First-principles data

C5H4Br2OS2 (C2/c, no. 15), at 3 GPa by HSE06+D3(BJ) → electron band mass 0.89 m0
BaAg2TiTeS2Se (P1) by DFT-HSE06 → electron band mass 1.49 m0
Sc4SeSTe4 (Pm) by rev-vdW-DF2 → electron band mass 0.48 m0
C5H3BrN2Te2 (P1, no. 1), at 4 GPa by r²SCAN+D3(BJ)-ATM (remark: doubtful) → electron band mass 0.29 m0